{"formula": "LuTlPI", "sg": "R3m", "case": "-2.4% biaxial strain in the (0001) plane", "xc": "HSE06@PBE", "calculated E_gap [eV]": 2.31}